{"compound": "MnMoN2", "space_group": "P-6m2", "system": "at 12 GPa", "method": "r2SCAN meta-GGA", "theoretical band gap [eV]": 0.00}
{"compound": "CdCoBr₄", "system": "two-dimensional (2D) nanosheet, +1% in-plane biaxial strain", "method": "DFT (PBE)", "largest spin moment on one atom [μB]": 2.492, "energy relative to the unstrained cell [meV/atom]": 1.150, "mean in-plane stress, positive in tension [N/m]": 0.406}